First-principles data

B on Al's site next to Mg on Al's site in wurtzite AlN [P63mc] (charge +1, spin 1, about Cs symmetry, nucleus: Al with 4 N at 1.87 to 1.91 Å, 6.03 Å from the atom with the most spin) was studied in r2SCAN on HSE06 geometries (remark: the isotropic part lacks core polarization), where its ²⁷Al Fermi contact coupling A_iso equals -11.7 MHz and its ²⁷Al dipolar hyperfine coupling b (A∥ = a_iso + 2b) equals 0.65 MHz.
Within DD-PBE0 on HSE06 geometries, Hf on Al's site next to Mg on Al's site in α-Al2O3 [R-3c] (charge -1, spin 1/2, about C3 symmetry, nucleus: Al with 6 O at 1.85 to 1.98 Å, 5.07 Å from the atom with the most spin, mean of 3 alike) (remark: the isotropic part lacks core polarization) is found to have a ²⁷Al Fermi contact coupling A_iso of 2.85 MHz and a ²⁷Al dipolar hyperfine coupling b (A∥ = a_iso + 2b) of 0.28 MHz.